Computed values

Within r2SCAN+rVV10, AlNb4Mo5 [P4/mmm] is found to have an electronic DOS in a window of about ±0.2 eV centered on the Fermi energy of 0.748 states/eV per atom.

Within GGA-PBEsol, LaNiO3 [Imma] ((001)-plane biaxial strain: -3%) is found to have an electronic DOS in a window of about ±0.2 eV centered on the Fermi energy of 0.307 states/eV per atom, a total energy per atom referenced to zero strain of 19.10 meV/atom and an average in-plane stress (tensile positive) of -9.653 GPa.